Task: estimate the HSE result for C incorporated on the Si sublattice paired with a vacant N site in beta-Si₃N₄ (charge 0, spin 1/2, on the N site with 3 Si at a mean 1.73 Å, about Cs symmetry, nucleus: N with 1 C at 1.46 Å and 2 Si at 1.76 to 1.78 Å, 1.46 Å from the atom with the most spin, mean of 2 alike).
Answer: isotropic ¹⁴N hyperfine coupling a -0.21 MHz, axial ¹⁴N hyperfine coupling b (A∥ = a + 2b) 2.91 MHz, net spin on the atom (in its Voronoi cell) 0.053 electrons and net p spin on the atom (in its PAW sphere) 0.018 electrons

Q: What does r²SCAN on HSE06 geometries give for B incorporated on the Ga sublattice paired with a N self-interstitial in GaN (charge +1, spin 1, about Cs symmetry, nucleus: N with 4 Ga at 1.89 to 1.94 Å, 2.77 Å from the atom with the most spin) (remark: in a test radical the isotropic part was over 25% off the all-electron value)?
A: The isotropic ¹⁴N hyperfine coupling a is 5.20 MHz and the axial ¹⁴N hyperfine coupling b (A∥ = a + 2b) is 1.29 MHz.

Q: What does HSE give for a vacant Al site paired with H at an interstitial site in AlN (charge -1, spin 1/2, about Cs symmetry, nucleus: N with 4 Al at 1.89 to 1.90 Å, 2.88 Å from the atom with the most spin)?
A: The isotropic ¹⁴N hyperfine coupling a is 3.88 MHz, the axial ¹⁴N hyperfine coupling b (A∥ = a + 2b) is 2.20 MHz, the net spin on the atom (in its Voronoi cell) is 0.037 electrons, the net s spin on the atom (in its PAW sphere) is 0.002 electrons and the net p spin on the atom (in its PAW sphere) is 0.028 electrons.

Q: What does r²SCAN on HSE06 geometries give for C incorporated on the N sublattice in zinc-blende BN (charge 0, spin 1/2, about C3v symmetry, nucleus: N with 4 B at 1.56 to 1.59 Å, 2.5 Å from the atom with the most spin, mean of 3 alike) (remark: in a test radical the isotropic part was over 25% off the all-electron value)?
A: The isotropic ¹⁴N hyperfine coupling a is 7.59 MHz and the axial ¹⁴N hyperfine coupling b (A∥ = a + 2b) is 3.33 MHz.